Simulation summary

- YSb on top of GaN(0001): r²SCAN specific interfacial energy 0.78 J m⁻²
- Mo3Si on top of Si(001): r²SCAN specific interfacial energy 1.53 J m⁻²